crystal & symmetry & case & method & result \\
\hline
Sr2N2Cl & C2/c & (010) surface, 8.1 Å film & DFT-HSE06 & calculated VBM–CBM gap 0.8 eV \\
Fe3PtPd2 & Pmmm & (110) surface, 4.3 Å film & EAM (force field) & E_surf 1.9 J m⁻² \\